Compound, Symmetry, Method, Remark, Mixing enthalpy with respect to P4/mbm NaNbO3 and P4/mbm NaTaO3 [meV per atom]
tetragonal ordered NaTa0.5Nb0.5O3, "P4/m, no. 83", MACE-MPA-0 (machine-learned potential), doubtful: the cell and its end members may not have kept one structure, -1.341